DFT results

r2SCAN+rVV10 with HSE06 band edges run on Ag(111) on Li3PO4(010) (lithiophosphate type) finished: ΦBn = 4.54 eV
r2SCAN+rVV10 with HSE06 band edges run on Nb3S4(10-10) (P63/m)/TiS3(10-1) (P21/m) (remark: this method failed a lab check: a barrier's change between two metals on one substrate) finished: ΦBn = 0.21 eV, ΦBp = 0.88 eV
r2SCAN with HSE06 band edges run on TaB in contact with 4H-SiC(0001) (remark: this method failed its lab check) finished: ΦBn = 1.40 eV, ΦBp = 1.74 eV
r2SCAN+rVV10 with HSE06 band edges run on Fm-3m Al(110) on P-4m2 Si3Ge(112) [diamond structure (110)] (remark: this method failed a lab check: a barrier's change between two metals on one substrate) finished: ΦBn = 0.62 eV, ΦBp = 0.21 eV
r2SCAN with HSE06 band edges run on ZrPd3 in contact with Ga2AsSb(001) (remark: this method failed its lab check) finished: ΦBn = 0.10 eV, ΦBp = 0.31 eV
r2SCAN+rVV10 with HSE06 band edges run on YSi2(11-20) (P6/mmm)/La2O3(01-11) (P-3m1) (remark: this method failed a lab check: a barrier's change between two metals on one substrate) finished: ΦBn = 2.01 eV, ΦBp = 3.26 eV
r2SCAN with HSE06 band edges run on RhGe in contact with AlGaN2(000-1) (remark: this method failed its lab check) finished: ΦBn = 2.32 eV, ΦBp = 1.87 eV
r2SCAN with HSE06 band edges run on RuAl on BAs(110) (remark: this method failed a lab check: a barrier's change between two contacts on one III–V crystal; this method failed a lab check: a barrier's change between two nitrides or other such compounds on Si or Ge) finished: ΦBn = 1.18 eV, ΦBp = 0.58 eV
r2SCAN+rVV10 with HSE06 band edges run on Zn(0001) on GaN(10−10) (wurtzite type) finished: ΦBn = 1.27 eV
r2SCAN+rVV10 with HSE06 band edges run on ZrSi(010) (Cmcm)/BaTiO3(100) (Amm2) (remark: this method failed a lab check: a barrier's change between two metals on one substrate) finished: ΦBn = 0.34 eV, ΦBp = 3.18 eV
r2SCAN+rVV10 with HSE06 band edges run on Hf3Te2(001) (I4/mmm)/SrCuAs(10-10) (P63/mmc) (remark: this method failed a lab check: a barrier's change between two metals on one substrate) finished: ΦBn = 0.71 eV, ΦBp = -0.19 eV
r2SCAN with HSE06 band edges run on PtTe in contact with AlN(0001) (remark: this method failed its lab check) finished: ΦBn = 2.82 eV, ΦBp = 2.79 eV
r2SCAN+rVV10 with HSE06 band edges run on ML ZrSe3 on a Ru(10-11) electrode (remark: the sheet didn't stay whole; this method failed a lab check: a barrier's change between two contacts, against spectra) finished: ΦBn = 0.138 eV, ΦBp = 1.086 eV
r2SCAN+rVV10 with HSE06 band edges run on Ta4AlC3(0001) (P63/mmc)/BN(0001) (P63/mmc) (remark: this method failed a lab check: a barrier's change between two metals on one substrate) finished: ΦBn = 2.41 eV, ΦBp = 3.10 eV
r2SCAN with HSE06 band edges run on CaSn3 in contact with Si(110) (remark: this method failed its lab check) finished: ΦBn = 0.64 eV, ΦBp = 0.48 eV
r2SCAN+rVV10 with HSE06 band edges run on ML MoSSe (Se side down) on a Mg(10-10) electrode (remark: this method failed a lab check: a barrier's change between two contacts, against spectra) finished: ΦBn = 0.567 eV, ΦBp = 1.381 eV
r2SCAN+rVV10 with HSE06 band edges run on TiAl(101) (P4/mmm)/OsSb2(010) (Pnnm) (remark: this method failed a lab check: a barrier's change between two metals on one substrate) finished: ΦBn = -0.03 eV, ΦBp = 0.92 eV
r2SCAN with HSE06 band edges run on ZrZn in contact with InAlAs2(110) (remark: this method failed its lab check) finished: ΦBn = 0.31 eV, ΦBp = 1.05 eV
r2SCAN with HSE06 band edges run on CoSi in contact with AlGaAs2(001) (remark: this method failed a lab check: a barrier's change between two contacts on one III–V crystal; this method failed a lab check: a barrier's change between two nitrides or other such compounds on Si or Ge) finished: ΦBn = 0.88 eV, ΦBp = 0.86 eV
r2SCAN+rVV10 with HSE06 band edges run on I4/mcm Pt3Ge(112) on R-3m KLaO2(10-14) (remark: this method failed a lab check: a barrier's change between two metals on one substrate) finished: ΦBn = 2.66 eV, ΦBp = 2.47 eV
r2SCAN+rVV10 with HSE06 band edges run on Cr(110) on Sc2Si2O7(110) (thortveitite type) finished: ΦBn = 1.45 eV
r2SCAN with HSE06 band edges run on Zr3Cu4Si2 in contact with AlGaN2(000-1) (remark: this method failed its lab check) finished: ΦBn = 2.74 eV, ΦBp = 1.45 eV
r2SCAN with HSE06 band edges run on Cd in contact with InAlAs2(001) (remark: this method failed a lab check: a barrier's change between two contacts on one III–V crystal; this method failed a lab check: a barrier's change between two nitrides or other such compounds on Si or Ge) finished: ΦBn = 0.87 eV, ΦBp = 0.49 eV
r2SCAN with HSE06 band edges run on WIr3 in contact with InP(001) (remark: this method failed its lab check) finished: ΦBn = 0.31 eV, ΦBp = 1.02 eV